Computed values

| compound | space group | case | functional | remark | result |
|---|---|---|---|---|---|
| NbS8Sn2Ti | P3m1 | In-on-Sn substitution (site 2 of 2), 1 in 6 | PBE+D3(BJ) | - | substitutional energy 0.7 eV |
| Fe2Ni | P-3m1 | - | MEAM (force field) | - | mean atomic volume 12 Å³/atom |
| Ge9SiSn2 | Cm | - | GFN1-xTB (tight binding) | - | polycrystalline P-wave velocity 4.659 km s⁻¹; polycrystalline shear wave velocity 2.458 km s⁻¹; Debye temperature from elastic wave velocities 278.9 K |
| Si (elemental silicon) | P-1 | neutral monovacancy (site 4 of 4), 32-atom cell, from the pure elements | DFT-PBE | doubtful: it includes the strain energy of another functional's geometry | E_form 2.5 eV |